First-principles data

* ordered Cd0.25Mg0.75O, 2D sheet: hybrid DFT (HSE06) (remark: doubtful) ionization energy 5.77 eV
* PbSe, 2D sheet: DFT (PBEsol) (remark: doubtful) ionization energy 6.38 eV
* W2MoS6, 2D sheet, uniaxially strained by +4.8% along a shortest lattice vector: HSE03 ionization energy 6.08 eV
* BiCl3, 2D sheet, biaxially strained in plane by -2.4%: PBEsol+D3 ionization energy 7.54 eV